First-principles data

With DFT-PBEsol, we obtain for Pb2SbAsO4I2 (space group Amm2) (remark: doubtful: the cell and its end members may not have kept one structure) a ΔE_mix vs. Cmcm PbSbO2I and Cmcm PbAsO2I of 5.255 meV/atom.